formula  space group  functional  result
Nb4Al3  P6/mmm  HSEsol  average DOS within approximately ±0.2 eV of the Fermi level 0.611 states/eV per atom
Ti4Ag  I4/mmm  DFT-r2SCAN  product of resistivity and electron mean free path along the c direction 10.40 10⁻¹⁶ Ω m²
In4PAs3  I-42m  GFN1-xTB (tight binding)  isotropic shear modulus μ (Hill approximation) 16.36 GPa; aggregate Young's modulus Y (VRH) 44.74 GPa; C11 70.67 GPa; C12 48.70 GPa; C13 48.79 GPa; C33 70.34 GPa
TaW3C2N2  P3m1  DFT-PBEsol  calculated E_gap 0.0 eV